HSE06 hybrid DFT predicts that the Ga_{As}–Si_{As} pair in GaAs (charge 0, spin 1/2, about C1 symmetry, nucleus: As with 4 Ga at 2.45 to 2.47 Å, 4.01 Å from the atom with the most spin) (remark: sensitive to the k-mesh; the isotropic part lacks core polarization; in a test radical the isotropic part was over 25% off the all-electron value) has a Fermi contact hyperfine constant of ⁷⁵As of 28.8 MHz and a ⁷⁵As anisotropic HFCC (A∥ − A_iso)/2 of 25.5 MHz.